crystal & symmetry & functional & energy of formation [eV per atom] \\
\hline
Y2LiSn & P4/mmm & DFT (PBEsol) & -0.48 \\